1. Mg2AlVO6 (R3, #146): r2SCAN (remark: signs depend on the cell's orientation) electro-optic coefficient r33 13.2 pm/V, electro-optic coefficient r13 12.0 pm/V, electro-optic coefficient r51 6.22 pm/V, electro-optic coefficient r22 2.03 pm/V, electro-optic coefficient r11 1.48 pm/V, electro-optic coefficient r41 -1.09 pm/V
2. Zn2AuGaTe4 (I-42m, #121): r²SCAN+rVV10 and r²SCAN maximum squared thickness-shear coupling factor 0.0 %, maximum e31,f 0.07 C m⁻², (e31,f²/ε)_max 0.05 GPa